Calculated properties

BaGeORu (P4/nmm, #129) was studied in r2SCAN+rVV10, where its volume equals 19.0 A^3/atom.